DFT results

C in Fd-3m, complex of substitutional sulfur and substitutional boron, charge +1, atom: S with 3 C at 1.70 Å and 1 B at 1.72 Å, part of the defect | PBEsol ΔSCF on r2SCAN geometries (remark: such values missed their lab check, which had only other elements; one k-point can split like atoms by about 0.3 eV) | S 2p core-level binding energy shift relative to substitutional S on the C site in charge state +2: -1.78 eV